Simulation summary

rhombohedral BaTa2As2O11 (space group R-3m), shear strain of +4.5% between the [1-100] and [11-20] directions; HSE06 hybrid DFT; computed smallest direct gap 4.254 eV
tetragonal Ti2WAl (space group P4/mmm); DFT-LDA (remark: without LO-TO splitting); highest zone-center phonon 324 cm⁻¹
rhombohedral ScLuO3 (space group R-3c); GGA-PBEsol; formation energy -3.39 eV per atom
orthorhombic CsRbNa4As2 (space group Pmm2); MACE-MPA-0 (machine-learned potential); formation energy -0.37 eV per atom
tetragonal CaBi2S4 (space group I422), lattice parameters set to CaIn2S4 values; MS2; computed band gap 0.00 eV
tetragonal MgC2 (space group P4_2/mnm), +0.75% equibiaxial strain in (110); vdW-DF-C09; hole mass (harmonic mean over directions) 1.377 m_e
PtNi4 (space group I4/mmm); DFT-LDA; density of states within about 0.2 eV of the Fermi level 1.687 states/eV per atom; spin polarisation near the Fermi level -65.14 %; largest spin moment on one atom 0.650 μB; magnetocrystalline anisotropy (positive for an easy axis) 0.351 meV/atom; magnetocrystalline anisotropy per volume (positive for an easy axis) 5.058 MJ/m³; orbital moment of the most magnetic element 0.044 μB
ZrTaSiGe (space group Pmmm); GGA-PBEsol; volume 17.0 Å³ per atom
SrCaFePbO6 (space group F-43m); LAK; density of states within about 0.2 eV of the Fermi level 0.105 states/eV per atom; spin polarisation near the Fermi level 99.94 %; largest spin moment on one atom 3.540 μB
rhombohedral SrIn2SnO6 (space group R-3); GGA-PBEsol; bulk modulus 93 GPa
cubic TaIrCu4 (space group F-43m); mBEEF; formation energy -0.13 eV per atom
monoclinic Pd3Co4Ru (space group Cm); GGA-PBEsol; magnetic moment 1.03 μB per atom